DFT results

formula; case; theory; remark; elastic strain energy relative to the stress-free state [meV per formula unit]; ⟨σ_∥⟩ (tension positive) [GPa]
RP-structured Ca4Hf3O10; (001) film at 0% biaxial strain, space group P21/c; GGA-PBEsol; "not checked against measurements; the Ruddlesden-Popper cell can't hold tilts that may lower it"; 44.7; -0.1